Simulation summary

r²SCAN+rVV10//rev-vdW-DF2 gives Cl adatom on Ru(0001) already carrying 15.7 Si atoms/nm² (simulation cell of 1.02 nm² in the surface plane) (remark: the same calculation in rev-vdW-DF2 missed its lab check on clean surfaces; the layer is metastable) an E_ads (negative if bound) of -3.25 eV and a change in adsorption energy relative to the clean surface (positive = weaker binding) of 0.95 eV.
r2SCAN meta-GGA gives a Pd_Hf center in m-hafnia (ground-state configuration in each charge state) (remark: not checked against measurements) a trap level E_t − E_v (1-/2-) of 1.90 eV, a pressure derivative of the (-1/-2) level position above the valence-band maximum of 10 meV/GPa and a pressure derivative of the (-1/-2) level depth below the conduction-band minimum of -4 meV/GPa.
r²SCAN+rVV10 gives the band of the Si-Cl stretch of Cl bonded to Si (mixed with the motion of the slab's own bonds; one mode per cell) at the reacting site after the step SiHCl3(g) → SiHCl2* + Cl* (at two bonded surface atoms (bare Si and bare Si)) on otherwise hydrogen-terminated Si(110) surface (lateral cell size 1.3 nm²) (remark: not checked against measurements; this method's intensities are noisy on Si and Ge, and weak ones by twofold or more; the product may have lower forms) an IR intensity per cell from the dynamic dipole normal to the surface of 1.9 km/mol.
PBE0-D3(BJ) gives gaseous PdBr a Pd-L bond length (L bound through Br) of 2.358 Å, a partial charge on the central Pd from IAO population analysis of 0.47 e and a net Bader charge on the Pd center of 0.43 e.